{"formula": "InGaZnO4 (amorphous, low density, 5.53 g/cm³)", "case": "O atom (of a hydroxyl; neighbours Ga at 1.86 Å (which has 4 O), Ga at 1.90 Å (4 O); H at 1.033 Å; 1.03 Å from the defect) at interstitial H (charge +1; as a hydroxyl; nearest metals Ga at 2.3 Å, Ga at 2.3 Å, Zn at 2.5 Å, In at 2.9 Å and In at 3.0 Å), spectrum broadened by 1 eV, photon energies calibrated using the experimental ZnO peak", "xc": "r2SCAN with a full core hole", "remark": "such values missed their lab check; a learned potential made the glass; includes a lasting rearrangement of the glass", "photon energy at which the O K-edge absorption cross section first reaches 0.25 Mb [eV]": 534.02, "O K-edge absorption centroid position in the 528–548 eV window [eV]": 539.74, "photon energy at the only peak of the oxygen K-edge X-ray absorption spectrum [eV]": 540.3}